According to binary-encounter-Bethe (BEB) theory on Hartree-Fock orbitals with an ωB97M-V threshold, gaseous SiMe3(CH2tBu) (name: trimethyl(neopentyl)silane) (remark: not checked against measurements) has a total ionization cross section at an incident electron energy of 10 eV of 0.0389 Å², a total ionization cross section at an incident electron energy of 12 eV of 0.435 Å², a total ionization cross section at an incident electron energy of 15 eV of 2.32 Å², a total ionization cross section at an incident electron energy of 20 eV of 8.11 Å², a total ionization cross section at an incident electron energy of 30 eV of 16.6 Å² and a total ionization cross section at an incident electron energy of 50 eV of 23.6 Å².
According to binary-encounter-Bethe (BEB) theory on Hartree-Fock orbitals with an ωB97M-V threshold, gaseous Ta(NtBu)Br3 (name: tribromo(tert-butylimido)tantalum) (remark: not checked against measurements; Hartree-Fock's electronic state may differ from DFT's) has a total ionization cross section at an incident electron energy of 10 eV of 0.155 Å², a total ionization cross section at an incident electron energy of 12 eV of 0.837 Å², a total ionization cross section at an incident electron energy of 15 eV of 3.92 Å², a total ionization cross section at an incident electron energy of 20 eV of 10.6 Å², a total ionization cross section at an incident electron energy of 30 eV of 19.3 Å² and a total ionization cross section at an incident electron energy of 50 eV of 26.1 Å².
At the binary-encounter-Bethe (BEB) theory on Hartree-Fock orbitals with an ωB97M-V threshold level, gaseous CoMe2 (name: dimethylcobalt) (remark: not checked against measurements; its ionization threshold is unsure; Hartree-Fock's electronic state may differ from DFT's) shows a total ionization cross section at an incident electron energy of 10 eV of 0.117 Å², a total ionization cross section at an incident electron energy of 12 eV of 0.508 Å², a total ionization cross section at an incident electron energy of 15 eV of 1.48 Å², a total ionization cross section at an incident electron energy of 20 eV of 3.60 Å², a total ionization cross section at an incident electron energy of 30 eV of 6.50 Å² and a total ionization cross section at an incident electron energy of 50 eV of 8.88 Å².
According to binary-encounter-Bethe (BEB) theory on Hartree-Fock orbitals with an ωB97M-V threshold, gaseous MoCl(NH2) (name: amidochloromolybdenum) (remark: not checked against measurements; Hartree-Fock's electronic state may differ from DFT's) has a total ionization cross section at an incident electron energy of 10 eV of 0.225 Å², a total ionization cross section at an incident electron energy of 12 eV of 0.700 Å², a total ionization cross section at an incident electron energy of 15 eV of 2.28 Å², a total ionization cross section at an incident electron energy of 20 eV of 4.82 Å², a total ionization cross section at an incident electron energy of 30 eV of 8.00 Å² and a total ionization cross section at an incident electron energy of 50 eV of 10.4 Å².
At the binary-encounter-Bethe (BEB) theory on Hartree-Fock orbitals with an ωB97M-V threshold level, gaseous SbCl (name: antimony monochloride) (remark: not checked against measurements) shows a total ionization cross section at an incident electron energy of 10 eV of 0.514 Å², a total ionization cross section at an incident electron energy of 12 eV of 1.13 Å², a total ionization cross section at an incident electron energy of 15 eV of 2.51 Å², a total ionization cross section at an incident electron energy of 20 eV of 4.56 Å², a total ionization cross section at an incident electron energy of 30 eV of 6.89 Å² and a total ionization cross section at an incident electron energy of 50 eV of 8.20 Å².
According to binary-encounter-Bethe (BEB) theory on Hartree-Fock orbitals with an ωB97M-V threshold, gaseous Ti(allyl)Cl3 (name: (allyl)trichlorotitanium) (remark: not checked against measurements; Hartree-Fock's electronic state may differ from DFT's) has a total ionization cross section at an incident electron energy of 10 eV of 0.103 Å², a total ionization cross section at an incident electron energy of 12 eV of 0.403 Å², a total ionization cross section at an incident electron energy of 15 eV of 2.20 Å², a total ionization cross section at an incident electron energy of 20 eV of 6.58 Å², a total ionization cross section at an incident electron energy of 30 eV of 12.7 Å² and a total ionization cross section at an incident electron energy of 50 eV of 17.8 Å².
According to binary-encounter-Bethe (BEB) theory on Hartree-Fock orbitals with an ωB97M-V threshold, gaseous SeOCl (name: chlorooxoselenium) (remark: not checked against measurements) has a total ionization cross section at an incident electron energy of 10 eV of 0.0206 Å², a total ionization cross section at an incident electron energy of 12 eV of 0.210 Å², a total ionization cross section at an incident electron energy of 15 eV of 0.931 Å², a total ionization cross section at an incident electron energy of 20 eV of 2.62 Å², a total ionization cross section at an incident electron energy of 30 eV of 5.07 Å² and a total ionization cross section at an incident electron energy of 50 eV of 7.15 Å².
At the binary-encounter-Bethe (BEB) theory on Hartree-Fock orbitals with an ωB97M-V threshold level, gaseous PO(OH)2 (name: dihydroxooxophosphorus) (remark: not checked against measurements) shows a total ionization cross section at an incident electron energy of 10 eV of 0.0320 Å², a total ionization cross section at an incident electron energy of 12 eV of 0.156 Å², a total ionization cross section at an incident electron energy of 15 eV of 0.478 Å², a total ionization cross section at an incident electron energy of 20 eV of 1.58 Å², a total ionization cross section at an incident electron energy of 30 eV of 3.84 Å² and a total ionization cross section at an incident electron energy of 50 eV of 6.11 Å².
At the binary-encounter-Bethe (BEB) theory on Hartree-Fock orbitals with an ωB97M-V threshold level, gaseous Sb(SiH3) (name: (silyl)antimony) (remark: not checked against measurements) shows a total ionization cross section at an incident electron energy of 10 eV of 0.697 Å², a total ionization cross section at an incident electron energy of 12 eV of 1.84 Å², a total ionization cross section at an incident electron energy of 15 eV of 3.52 Å², a total ionization cross section at an incident electron energy of 20 eV of 5.99 Å², a total ionization cross section at an incident electron energy of 30 eV of 8.78 Å² and a total ionization cross section at an incident electron energy of 50 eV of 10.0 Å².
According to binary-encounter-Bethe (BEB) theory on Hartree-Fock orbitals with an ωB97M-V threshold, gaseous MoOS2 (name: oxodisulfidomolybdenum) (remark: not checked against measurements; Hartree-Fock's electronic state may differ from DFT's) has a total ionization cross section at an incident electron energy of 10 eV of 0.137 Å², a total ionization cross section at an incident electron energy of 12 eV of 0.867 Å², a total ionization cross section at an incident electron energy of 15 eV of 2.69 Å², a total ionization cross section at an incident electron energy of 20 eV of 5.71 Å², a total ionization cross section at an incident electron energy of 30 eV of 9.46 Å² and a total ionization cross section at an incident electron energy of 50 eV of 12.2 Å².
According to binary-encounter-Bethe (BEB) theory on Hartree-Fock orbitals with an ωB97M-V threshold, gaseous MoCl3 (name: molybdenum trichloride) (remark: not checked against measurements; Hartree-Fock's electronic state may differ from DFT's) has a total ionization cross section at an incident electron energy of 10 eV of 0.0885 Å², a total ionization cross section at an incident electron energy of 12 eV of 0.357 Å², a total ionization cross section at an incident electron energy of 15 eV of 1.54 Å², a total ionization cross section at an incident electron energy of 20 eV of 4.93 Å², a total ionization cross section at an incident electron energy of 30 eV of 9.21 Å² and a total ionization cross section at an incident electron energy of 50 eV of 12.6 Å².
At the binary-encounter-Bethe (BEB) theory on Hartree-Fock orbitals with an ωB97M-V threshold level, gaseous Se(OEt)2 (name: diethoxoselenium) (remark: not checked against measurements) shows a total ionization cross section at an incident electron energy of 10 eV of 0.350 Å², a total ionization cross section at an incident electron energy of 12 eV of 0.800 Å², a total ionization cross section at an incident electron energy of 15 eV of 2.06 Å², a total ionization cross section at an incident electron energy of 20 eV of 5.47 Å², a total ionization cross section at an incident electron energy of 30 eV of 10.9 Å² and a total ionization cross section at an incident electron energy of 50 eV of 15.8 Å².
At the binary-encounter-Bethe (BEB) theory on Hartree-Fock orbitals with an ωB97M-V threshold level, gaseous AlMe2(NH2) (name: amidodimethylaluminium) (remark: not checked against measurements) shows a total ionization cross section at an incident electron energy of 10 eV of 0.0935 Å², a total ionization cross section at an incident electron energy of 12 eV of 0.685 Å², a total ionization cross section at an incident electron energy of 15 eV of 1.88 Å², a total ionization cross section at an incident electron energy of 20 eV of 4.71 Å², a total ionization cross section at an incident electron energy of 30 eV of 8.50 Å² and a total ionization cross section at an incident electron energy of 50 eV of 11.4 Å².
At the binary-encounter-Bethe (BEB) theory on Hartree-Fock orbitals with an ωB97M-V threshold level, gaseous ReI3 (name: rhenium triiodide) (remark: not checked against measurements; Hartree-Fock's electronic state may differ from DFT's) shows a total ionization cross section at an incident electron energy of 10 eV of 0.265 Å², a total ionization cross section at an incident electron energy of 12 eV of 1.84 Å², a total ionization cross section at an incident electron energy of 15 eV of 5.51 Å², a total ionization cross section at an incident electron energy of 20 eV of 10.7 Å², a total ionization cross section at an incident electron energy of 30 eV of 16.3 Å² and a total ionization cross section at an incident electron energy of 50 eV of 19.5 Å².